compound  case  method  remark  Eb (positive if bound) vs. H_i at a depth of 6.5 Å in Si, at EF = Ev(Si) [eV]  energy released on capture of an interstitial H atom from 6.5 Å inside the Si with the Fermi level midway between the VBM and CBM of Si [eV]  binding energy relative to interstitial H at a depth of 6.5 Å in the Si (positive if bound) with the Fermi level at the Si conduction band minimum [eV]
a Si dangling bond (backed by three Si) with added H near the interface of HfO2/SiO2 on Si(001) (model 2)  0.8 Å into the Si from interface 1, the upper (001) face of Si against SiO2  HSE06 hybrid DFT  one site in one model; a lower structure may be missing; this method missed its lab check  2.00  2.62  2.10